Calculated properties

Crystal & Space group & System & Theory & Calculated ε(lowest unoccupied) − ε(highest occupied) [eV] \\
\hline
GeSiSn₂ & P3m1, trigonal & - & DFT-LDA & 0.000 \\
Al₂Ru & I4/mmm, tetragonal & neutral Ru vacancy defect (Vac_Ru), 27-atom supercell at -0.5% (001) epitaxial strain & DFT (r2SCAN) & 0.000 \\